First-principles data

P-substituted 4H-SiC (P63mc, 2.78% of C atoms replaced, dopant density 1.3×10²¹ cm⁻³), neutral dopant in a periodic supercell, hexagonal site with 4 Si neighbors, undoped r2SCAN lattice parameters, 3m site symmetry, without SOC | DFT (r2SCAN) (remark: not checked against measurements; another form is close in energy, and other methods may prefer it) | free electrons per dopant 1
Ru(0001) surface with a 1/4 ML p(2×2) oxygen adlayer in hcp hollow sites, N atom (bonded to H and 2 C) of intact adsorbed imidazole, adsorption density 0.99 nm⁻² | RPBE ΔSCF on r2SCAN+rVV10 geometries (remark: not checked against measurements; the hole is probably overscreened in this small cell) | core-level N 1s binding-energy shift (relative to N bonded to H and 2 C in gaseous imidazole, after adding the adsorbate-free surface's work function) -0.36 eV
the gas-phase dissociation AlMe2(O2CH) → AlMe2 + O2CH | B2GP-PLYP-D3(BJ)//ωB97X-D3(BJ) (remark: not checked against measurements) | bond strength (BDE, 0 K) 6.14 eV
gas-phase reaction Ge(OiPr)4 → GeH(OiPr)3 + Me2CO | transition-state theory on ωB97M(2)//PBE0-D3(BJ) (remark: not checked against measurements) | log10 of the HPL rate constant k∞ in s⁻¹ at 200 °C -14.2 | log10 of the HPL rate constant k∞ in s⁻¹ at 300 °C -9.4 | log10 of the HPL rate constant k∞ in s⁻¹ at 400 °C -6.0
amorphous InGaZnO4 of low density (4.75 g/cm³), In atom (neighbours O at 1.99, 2.03, 2.07 and 2.15 Å; nearest metal Ga at 2.90 Å; 4.58 Å from the defect) at an O vacancy (charge +1; the missing O was bonded to 1 In, 1 Ga and 1 Zn; nearest metals Zn at 1.9 Å, In at 2.1 Å, Ga at 2.1 Å, Ga at 3.1 Å and Zn at 3.7 Å) | DFT (r2SCAN) (remark: not checked against measurements; a learned potential made the glass; this method's Ga and In couplings were 30 to 70% too small in two measured radicals; the isotropic part lacks core polarization; this form is never the stable one in HSE06) | isotropic hyperfine constant A_iso of ¹¹⁵In 39.1 MHz | ¹¹⁵In HFCC (smallest-magnitude principal component) 36.5 MHz | intermediate-magnitude principal value of the ¹¹⁵In hyperfine tensor 37.7 MHz | principal ¹¹⁵In hyperfine coupling constant of greatest magnitude 43.1 MHz
periclase (MgO), point defect Nb_Mg, defect charge +3, conc. 1E20 cm-3, temp. 300 K, relaxation-time approx., w/o free-carrier scattering | PBEsol (partly with r2SCAN force constants) + T-matrix and Boltzmann transport (remark: the same calculation in r2SCAN missed its lab check on dopants that give free carriers; the defect's scattering is probably a little low) | phonon frequency at 50% thermal conductivity accumulation 5.7 THz | MFP below which phonons contribute 50% of the lattice thermal conductivity 26 nm
6-layer stack of BN in Ab Bc Ab Bc Ab Bc stacking, stacking listed bottom to top, anions in uppercase | HSE06 on r2SCAN+rVV10 geometries (remark: not checked against measurements) | wavefunction weight on layer 6 from the bottom at the valence band edge E_v 0.00 % | M-point conduction-band minimum (CBM) measured from the upper-surface vacuum level -0.863 eV | fraction of the CBM probability density in layer 1 from the bottom 2 % | fraction of the CBM probability density in layer 2 from the bottom 20 % | fraction of the CBM probability density in layer 3 from the bottom 24 % | fraction of the CBM probability density in layer 4 from the bottom 37 %
intermediate 2 of the aqueous Ge(OH)F2-OGe(OH)3 + HF reaction (Ge-O bond breaking, cluster model of GeO2), 3 further explicit waters, etchant at 1 mol/L, associative path; at this point: adduct | B3LYP-D4/C-PCM | interatomic distance r(Ge-O) for the bond to the departing group 1.862 Å
surface reaction SiHCH3(a) → SiCH3(a) + H(a) on the Si termination of TiSi(210) (unit cell axes b < c < a) | harmonic transition-state theory on rev-vdW-DF2 (remark: this method missed its lab check on barriers) | log₁₀ of the forward rate constant k_f (s⁻¹) at 200 °C 7.9 | log₁₀ of the forward rate constant k_f (s⁻¹) at 300 °C 8.9 | log₁₀ of the forward rate constant k_f (s⁻¹) at 400 °C 9.6 | log10 of the reverse rate coefficient in s⁻¹ per surface site at 300 °C, for unit coverages of the reacting species 12.1
baddeleyite-type HfO2, point defect Au_Hf, net magnetization 0 μB (q = +1), 1 μB (q = 0), metastable geometry for q = 0 | DD-r2SCAN (remark: one charge is never the lowest (negative U)) | total mass-weighted distortion ΔQ (+1/0) 2.26 amu^½ Å | largest shift in atomic position between the relaxed +1 and 0 charge states 0.26 Å
amorphous Al2O3 with 7.2 OH per nm², butylamine adsorbed, 1.11 nm² cell, gas at 10 Pa | transition-state theory on HSE06-D3(BJ)//r2SCAN+rVV10 (remark: not checked against measurements; one patch of a glass that a learned potential made; the slab has a lower form) | log10(θ) at adsorption-desorption equilibrium for the intact molecule, 250 °C, reactions ignored 0.0
a-SiO2 with a surface OH coverage of 4.1 per nm², reaction O-[C5H13O2Si]* + Mo(NtBu)2(NMe2)2 → O-Mo(NtBu)2(NMe2)* + [C5H13O2Si]NMe2 (Mo(NtBu)2(NMe2)2 = bis(tert-butylimido)bis(dimethylamido)molybdenum) at a full inhibitor layer of trimethoxy(propyl)silane (bound by Si(nPr)(OMe)3 + H* → SiC5H13O2* + CH4O; 2.8 per nm²), less one molecule per cell,, lateral cell area 1.45 nm², under 10 Pa of gas | transition-state theory on optB88-vdW//r2SCAN+rVV10 (remark: not checked against measurements; an unconfirmed saddle; one patch of a glass that a learned potential made; the separated products may be too high; the slab has a lower form; with estimated vibrations) | log10 of the net rate per site in s⁻¹ at 150 °C, for this reaction in the absence of competing ones -20.2 | log10 of the net rate per site in s⁻¹ at 250 °C, for this reaction in the absence of competing ones -17.4 | log10 of the net rate per site in s⁻¹ at 350 °C, for this reaction in the absence of competing ones -15.6
the gas-phase dissociation PH2(OiPr) → PH2 + OiPr | r2SCAN-D4//ωB97X-D3(BJ) (remark: not checked against measurements) | bond strength (BDE, 0 K) 3.11 eV
Si2N2O [Cmc21], B on Si's site, charge 0, spin 1/2, about C1 symmetry, nucleus: N with 1 B at 1.70 Å and 2 Si at 1.79 to 1.81 Å, with the most spin | hybrid DFT (HSE06) | nitrogen-14 hyperfine interaction tensor eigenvalue closest to zero -7.96 MHz | principal component of A(¹⁴N) with the second-largest magnitude -8.14 MHz | largest-magnitude principal value of the ¹⁴N hyperfine tensor 106 MHz | core-polarization correction to the ¹⁴N Fermi-contact hyperfine coupling -37.9 MHz
a-In–Ga–Zn–O with cation ratio In:Ga:Zn = 4:1:1, In atom (with a share of the trapped electrons; neighbours O at 2.12, 2.16, 2.24, 2.46 and 2.51 Å; nearest metal In at 2.81 Å; 3.75 Å from the defect) at interstitial H (charge -1; as a hydroxyl; nearest metals Ga at 2.3 Å, In at 2.4 Å, In at 2.6 Å, Zn at 2.7 Å and In at 2.7 Å) | DFT (r2SCAN) (remark: such values missed their lab check, which had only other elements; a learned potential made the glass; metals trap two of the electrons, and in HSE06 such forms are almost never as stable as charge +1) | ¹¹⁵In NQCC (C_Q) -284 MHz | electric-field-gradient (EFG) asymmetry η 0.18
Si-O scission by F⁻ (aqueous, HSQ cluster model SiH(OH)2-OSiH3), 3 additional explicit water molecules, 1 M etchant, associative mechanism | r2SCAN-D4/SMD//B3LYP-D4 (remark: this method missed its lab check) | Gibbs free energy of activation ΔG‡ at 25 °C for the greatest climb from the reactants or any previously reached minimum 42.1 kJ/mol | log10(k_Eyring/s⁻¹) per bond at 25 °C with 1 mol/L etchant 5.4
stepwise complex formation equilibrium [NbF5(H2O)2] + F⁻ ⇌ [NbF6(H2O)]⁻ + H2O in aqueous medium | ωB97M-V/SMD//B3LYP-D4 with 12 explicit outer waters (remark: this method missed its lab check; the method's mean absolute error on like measurements is 1.8 log units) | log10 of the stability constant at 25 °C 5.2 | Δ_rG° at 25 °C -29.6 kJ/mol
NaSn2As2 [R-3m], cell and coordinates from the r²SCAN meta-GGA | DFT (r2SCAN) (remark: without dispersion, so weakly bound layers or chains may lie too far apart) | average Fermi velocity 5.11 ×10⁵ m/s
wurtzite GaN, point defect Co_Ga, charge 0, spin 2, about Cs symmetry, nucleus: Ga with 4 N at 1.94 to 1.95 Å, 3.18 Å from the atom with the most spin, mean of 2 alike, the higher in isotropic coupling's size of 2 such | DD-PBE0 on HSE06 geometries | e²qQ/h for ⁶⁹Ga -2.40 MHz | local spin population from Voronoi analysis 0.011 electrons
N adsorbed on free-standing monolayer 1T-HfS2 | rev-vdW-DF2 (remark: the same atoms are lower as another defect; not checked against measurements) | formation energy for charge state q = 0, with N2 gas as the source 3.02 eV
CCHCHCHCCCH2CO adsorbed on Rh(211) | optB88-vdW//rev-vdW-DF2 (remark: the same calculation in rev-vdW-DF2 missed its lab check) | E_form (ref. CH4(g), H2O(g), H2(g)) 7.55 eV
a-TiO2 with a surface OH coverage of 4.1 per nm², reaction O-H* + MoO2Cl2 → O-MoO2Cl* + HCl at a full inhibitor layer of aniline (bound by aniline + OH* → C6H6N* + H2O; 2.7 per nm²), less one molecule per cell,, in-plane cell area 1.46 nm² | HSE06-D3(BJ)//r2SCAN+rVV10 (remark: not checked against measurements; one patch of a glass that a learned potential made) | transition-state energy relative to the separated reactants -0.65 eV | activation barrier from the adsorbed state 0.91 eV | increase in TS energy caused by the inhibitor, relative to the uninhibited surface, each at its best site 0.42 eV | reaction energy with the products still adsorbed, referenced to the separated reactants -1.27 eV | ΔE_rxn (separated reactants → separated products) -0.77 eV
amorphous Ga-Zn oxide (Ga:Zn = 5:1), Ga atom (bonded to 4 O; 3.67 Å from the defect) at an O vacancy (charge 0; the missing O was bonded to 3 Ga; nearest metals Ga at 1.5 Å, Ga at 1.6 Å, Ga at 2.2 Å, Ga at 3.4 Å and Ga at 3.7 Å) | LAK on r2SCAN geometries (remark: such values missed their lab check; a learned potential made the glass) | ⁷¹Ga quadrupole coupling constant (C_Q) -17.5 MHz
Co [P63/mmc], H atoms randomly occupying interstitial sites, defect-to-lattice-site ratio 3.1:100, initial spin moments aligned parallel | LDA on PBEsol geometries | site-averaged absolute magnetic moment 1.45 μB | largest local magnetic moment magnitude 1.56 μB
amorphous Ta3N5 network, reaction Ta-N + H2O → Ta-OH + H-N of one molecule with one Ta-N bond, reaction at one typical 2.09 Å bond, where the attacked Ta has 5 N ligands and the departing N binds 4 Ta at 97°, 99° and 148° to that bond | r2SCAN+rVV10 (remark: this method missed its lab check on reaction energies; a learned potential made the glass; other bonds change too; the search is unsure in glasses with a metal; the attacked bond doesn't fully break) | net reaction energy E_rxn (reference: molecule in vacuum and empty glass matrix, negative values favorable) 0.02 eV
amorphous In-Ga-Zn oxide (In:Ga:Zn = 1:3:2), O atom (bonded to 2 In and 2 Ga; 3.89 Å from the defect) at an O vacancy (charge 0; the missing O was bonded to 2 In, 1 Ga and 1 Zn; nearest metals In at 1.8 Å, In at 1.9 Å, Ga at 2.2 Å, Zn at 2.5 Å and Ga at 3.6 Å) | DFT (r2SCAN) (remark: not checked against measurements; a learned potential made the glass; with the core hole its sign may differ) | initial-state O 1s core-level shift (CLS) from the mean O binding energy in the defect-free film 0.11 eV | initial-state chemical shift of the O 1s XPS binding energy from the same atom's defect-free value -0.30 eV
gas-phase reaction Si(OCH3)3(CH2CH2CH3) + cyclo[OSiH2OSiH2] → Si(OCH3)2(CH2CH2CH3)(OSiH2OSiH2OCH3), second reactant: a molecular model of a siloxane ring of two Si; surface modeled: silica | ωB97X-D3(BJ) | entropy change of the reaction at 298 K and 1 bar -158.4 J/(mol K) | change in zero-point energy on reaction 5.4 kJ/mol
gas-phase bond fission of SOBr yielding SO + Br | B2GP-PLYP-D3(BJ)//ωB97X-D3(BJ) (remark: not checked against measurements) | bond strength (BDE, 0 K) 1.70 eV
*SiBr → *Br + *Si on Mo(110), Si precoverage 14.3 atoms/nm², slab cell with a surface area of 1.12 nm² | r2SCAN+rVV10//rev-vdW-DF2 (remark: the same calculation in rev-vdW-DF2 missed its lab check on clean surfaces' barriers; the surface itself rearranges; the layer rearranges into a higher form than its reference, and a lower one may exist; a lower path, on which other bonds change too, may exist) | reverse barrier height, E_b,rev, from products at infinite separation on the surface 1.05 eV
reaction CH2CH* → CH2C* + H* on Ru/Si-terminated CsCl-type RuSi(110) | r2SCAN+rVV10//rev-vdW-DF2 (remark: the same calculation in rev-vdW-DF2 missed its lab check) | E_a from the adsorbed reactant 0.30 eV
gas-phase protolysis MoCp(CO)2(NO) + N2H4 → Mo(NH2NH)(CO)2(NO) + CpH | transition-state theory with Eckart tunneling on r2SCAN-D4//ωB97X-D3(BJ) (remark: the same calculation in ωB97M-V missed its lab check on rates) | log10(k_∞/cm³ molecule⁻¹ s⁻¹) at 100 °C -28.2 | log10(k_∞/cm³ molecule⁻¹ s⁻¹) at 200 °C -25.5 | log10(k_∞/cm³ molecule⁻¹ s⁻¹) at 300 °C -23.7 | log10(k_∞/cm³ molecule⁻¹ s⁻¹) at 400 °C -22.4
bare W(110), reaction HfCp(NMe2)3 → C11H22HfN3* + H* (by C-H scission; HfCp(NMe2)3 = (cyclopentadienyl)tris(dimethylamido)hafnium) at a full inhibitor layer of butyl(dimethylamino)dimethylsilane (bound by SiMe2(nBu)(NMe2) → SiC8H20N* + ½ H2; 2.0 per nm²), 1.48 nm² cell, gas at 10 Pa | transition-state theory on optB88-vdW//r2SCAN+rVV10 (remark: not checked against measurements; a product has no bond to the surface, and might desorb; assumes that the H is carried off; with estimated vibrations) | log10 of the net rate per site in s⁻¹ at 150 °C, for this reaction in the absence of competing ones -12.1 | log10 of the net rate per site in s⁻¹ at 250 °C, for this reaction in the absence of competing ones -11.1 | log10 of the net rate per site in s⁻¹ at 350 °C, for this reaction in the absence of competing ones -10.5